First-principles data

formula  symmetry  system  method  remark  electron band mass [m_0]  experiment
tetragonal TiZrPb$_2$O$_6$  P4/mmm  P4/mmm symmetry prior to optimization  GGA-PBE  doubtful  0.28  -
trigonal ordered Ga$_{0.625}$Al$_{0.375}$Se  P3m1  -  PBE+D3(BJ)  -  0.49  -
trigonal SiC  P3m1  +1% strain applied along the [0001] axis  RPBE  -  0.36  unstrained SiC (α, wurtzite, P63mc): electron mass = 0.6 m_e
orthorhombic Zr$_2$HfO$_6$  Immm  -  GGA-PBEsol  -  0.80  -
orthorhombic BiPb$_2$ScO$_6$  Imm2  -  GGA-PBE  -  0.66  -
tetragonal Hf$_2$PbSrO$_6$  P4/mmm  -  GGA-PBE  doubtful  0.47  -
cubic TiBaO$_3$  -  -  GGA-PBEsol  -  0.56  TiBaO3 (phase not stated): electron mass = 10 m_e (smallest effective mass, slightly oxygen-deficient)
orthorhombic Ba$_2$Cs$_2$Cl$_3$Br$_3$  Pmm2  -  r²SCAN  -  0.45  -
tetragonal Hf$_2$SrBaO$_6$  P4/mmm  -  RPBE  -  0.50  -
monoclinic MgSnO$_2$  Pm  -  GGA-PBE  -  0.66  -
MgF2  P3121  -  GGA-PBEsol  -  0.69  -
monoclinic ZrSi$_5$N$_8$  Pm  -  rev-vdW-DF2  -  1.14  -
Cs4CaPb3Br12  Im-3m  -  LAK  -  0.32  -
tetragonal SnZrC$_2$  P$\bar{4}$m2  -  WC  -  0.31  -
rhombohedral NbLiO$_3$  R3c  -  GGA-PBEsol  doubtful  1.43  -
SnSi4Ge5  I-4  -0.5% uniaxial strain along [001]  optB86b-vdW  doubtful  0.27  -
trigonal Ti$_2$Si$_3$C$_5$  P3m1  -0.5% strain applied along the [0001] axis  DFT-LDA  doubtful  0.90  -
orthorhombic SnC$_2$O$_6$  C222  -  GGA-PBEsol  -  0.64  -
YLuTa2O8  P2  +1.2% biaxial strain in the (010) plane  GGA-PBEsol  -  1.79  -
Ba2ZrTiO6  P4/mmm  -  r²SCAN  doubtful  0.73  -
KLiTa2O6  R3  +3% uniaxial strain along [0001]  DFT-LDA  -  0.72  -
trigonal ordered Mg$_{0.25}$Zn$_{0.75}$O  P3m1  -  r²SCAN  -  0.24  -
matlockite (PbFCl)  P4/nmm  at a pressure of 2 GPa  GGA-PBEsol  -  0.40  -
cubic HfSrO$_3$  Pm$\bar{3}$m  -  GGA-PBEsol  -  0.46  -